Simulation summary

[rev-vdW-DF2] CH3CH2CH3 adsorbed on the Al/Cu-terminated (001) surface of η2-CuAl, indexed with b < c < a (remark: this method missed its lab check on binding energies): G_ads (harmonic), 10 Pa, 200 °C = 0.75 eV, G_ads (harmonic), 10 Pa, 300 °C = 0.96 eV, G_ads (harmonic), 10 Pa, 400 °C = 1.17 eV
[ωB97M-V/SMD//B3LYP-D4] first transition state in the aqueous cleavage of the Si-O bond of Si(OSiH3)2(O⁻)-OSiH3 (a cluster model of SiO2 in an alkali) by F⁻, 3 further explicit waters, etchant at 1 mol/L, associative path; at this point: Si-F forms (remark: continuum solvation is poor at so high a charge): Wiberg bond order between the central Si and the leaving O = 0.55, intrinsic atomic orbital (IAO) charge on the Si center = 1.83 e, net atomic charge of the leaving O from IAO population analysis = -1.03 e, bond order (Wiberg) of the nascent Si–F bond = 0.25